First-principles data

With ωB97X-D3(BJ) (ωB97X-V for some structures), we obtain for the gas-phase oxygen transfer Ru(cymene) + N2O → RuO(cymene) + N2 (cymene: p-cymene) a change in entropy from reactants to products at 298 K and 1 bar of -16.9 J/(mol K) and a ZPE contribution to the enthalpy of reaction of -0.3 kJ/mol.

Calculations on the gas-phase protolysis Pt(CH3)2Cp(OH) + H2O → Pt(CH3)Cp(OH)2 + CH4 with ωB97X-D3(BJ) yield a change in entropy from reactants to products at 298 K and 1 bar of -20.5 J/(mol K) and a ZPE contribution to the enthalpy of reaction of 2.7 kJ/mol.

With ωB97X-D3(BJ), we obtain for the gas-phase abstraction Al(C2H5)3 + O → Al(C2H4)(C2H5)2 + OH a change in entropy from reactants to products at 298 K and 1 bar of 17.6 J/(mol K) and a ZPE contribution to the enthalpy of reaction of -9.8 kJ/mol.

With ωB97X-D3(BJ), we obtain for the gas-phase ligand swap Zr(N(CH3)2)4 + SiH2Cl2 → Zr(N(CH3)2)3Cl + SiH2ClN(CH3)2 a change in entropy from reactants to products at 298 K and 1 bar of -2.2 J/(mol K) and a ZPE contribution to the enthalpy of reaction of 6.8 kJ/mol.

Calculations on the gas-phase formation of Al(CH3CH2O)(CH3)2 and HCl from Al(CH3)2Cl and CH3CH2OH by protonolysis with ωB97X-D3(BJ) yield a change in entropy from reactants to products at 298 K and 1 bar of -16.6 J/(mol K) and a ZPE contribution to the enthalpy of reaction of -10.4 kJ/mol.

Calculations on the vapor-phase ligand metathesis of AlF3 with In(CH3)3 giving Al(CH3)F2 and In(CH3)2F with ωB97X-D3(BJ) yield a change in entropy from reactants to products at 298 K and 1 bar of 6.4 J/(mol K) and a ZPE contribution to the enthalpy of reaction of 1.3 kJ/mol.

With ωB97X-D3(BJ), we obtain for the gas-phase protolysis Pt(MeCp)(CH3)3 + PH3 → Pt(MeCp)(CH3)2(PH2) + CH4 a change in entropy from reactants to products at 298 K and 1 bar of -11.4 J/(mol K) and a ZPE contribution to the enthalpy of reaction of 6.3 kJ/mol.

Calculations on the gas-phase formation of Si(OCH3)4 and HF from SiF(OCH3)3 and CH3OH by protonolysis with ωB97X-D3(BJ) yield a change in entropy from reactants to products at 298 K and 1 bar of -25.9 J/(mol K) and a ZPE contribution to the enthalpy of reaction of -5.6 kJ/mol.

With ωB97X-D3(BJ), we obtain for the gas-phase abstraction reaction of Al(CH3)3 with CF3 to give Al(CH2)(CH3)2 and CHF3 a change in entropy from reactants to products at 298 K and 1 bar of 3.6 J/(mol K) and a ZPE contribution to the enthalpy of reaction of 2.2 kJ/mol.

With ωB97X-D3(BJ), we obtain for the gas-phase silylation NbH3Cp2 + SiH4 → NbH2(SiH3)Cp2 + H2 a change in entropy from reactants to products at 298 K and 1 bar of -32.8 J/(mol K) and a ZPE contribution to the enthalpy of reaction of -6.3 kJ/mol.

With ωB97X-D3(BJ), we obtain for the gas-phase formation of Ti(OH)4 and HF from Ti(OH)3F and H2O by protonolysis a change in entropy from reactants to products at 298 K and 1 bar of -6.9 J/(mol K) and a ZPE contribution to the enthalpy of reaction of -3.6 kJ/mol.

With ωB97X-D3(BJ), we obtain for the gas-phase formation of SnF4 and CH4 from Sn(CH3)F3 and HF by protonolysis a change in entropy from reactants to products at 298 K and 1 bar of -21.2 J/(mol K) and a ZPE contribution to the enthalpy of reaction of 3.3 kJ/mol.